Calculated properties

- SrPt$_{4}$As$_{6}$ in #15, electrons: HSE06 + spin-orbit coupling highest power factor over relaxation time (300 K) 5.3 ×10¹⁰ W/(m K² s), highest power factor over relaxation time (600 K) 14 ×10¹⁰ W/(m K² s), highest power factor over relaxation time (900 K) 25 ×10¹⁰ W/(m K² s)
- L-Mg$_{2}$NF, holes: r2SCAN + spin-orbit coupling highest power factor over relaxation time (300 K) 24 ×10¹⁰ W/(m K² s), highest power factor over relaxation time (600 K) 44 ×10¹⁰ W/(m K² s), highest power factor over relaxation time (900 K) 54 ×10¹⁰ W/(m K² s)
- Cu2ZnSnTe2Se2 in Fmm2, electrons: HSE06 + spin-orbit coupling highest power factor over relaxation time (300 K) 2.3 ×10¹⁰ W/(m K² s), highest power factor over relaxation time (600 K) 7.2 ×10¹⁰ W/(m K² s), highest power factor over relaxation time (900 K) 15 ×10¹⁰ W/(m K² s)
- SrSc$_{2}$S$_{4}$ in #62, electrons: r2SCAN + spin-orbit coupling highest power factor over relaxation time (with a coefficient of at least 100 microvolt per K, 600 K) 11 ×10¹⁰ W/(m K² s), highest power factor over relaxation time (with a coefficient of at least 100 microvolt per K, 900 K) 22 ×10¹⁰ W/(m K² s)
- AgScS$_{2}$ in #164, holes: r2SCAN + spin-orbit coupling (remark: The undoped crystal's own electrons and holes change the coefficient by 10 μV/K or more up to 10¹⁸ per cm³ at 900 K, and the second set's often at heavier doping and lower temperature too. Those values hang on the gap, and on giving electrons and holes the same relaxation time. r2SCAN usually makes a gap too narrow. HSE06 gives these bands a gap of 1.91 eV) highest power factor over relaxation time (300 K) 48 ×10¹⁰ W/(m K² s), highest power factor over relaxation time (600 K) 110 ×10¹⁰ W/(m K² s), highest power factor over relaxation time (900 K) 170 ×10¹⁰ W/(m K² s)
- Sr$_{2}$CaTeO$_{6}$ in #14, electrons: r2SCAN + spin-orbit coupling highest power factor over relaxation time (300 K) 5.0 ×10¹⁰ W/(m K² s), highest power factor over relaxation time (600 K) 15 ×10¹⁰ W/(m K² s), highest power factor over relaxation time (900 K) 25 ×10¹⁰ W/(m K² s)
- Ga$_{3}$VO$_{7}$ in #160, electrons: HSE06 + spin-orbit coupling (remark: The electrons are so heavy that they may hop rather than move in bands, which the calculation assumes) highest power factor over relaxation time (300 K) 21 ×10¹⁰ W/(m K² s), highest power factor over relaxation time (600 K) 20 ×10¹⁰ W/(m K² s), highest power factor over relaxation time (900 K) 16 ×10¹⁰ W/(m K² s)
- Sr$_{3}$Al$_{4}$O$_{9}$ in #2, electrons: r2SCAN + spin-orbit coupling highest power factor over relaxation time (300 K) 2.7 ×10¹⁰ W/(m K² s), highest power factor over relaxation time (600 K) 7.5 ×10¹⁰ W/(m K² s), highest power factor over relaxation time (900 K) 13 ×10¹⁰ W/(m K² s)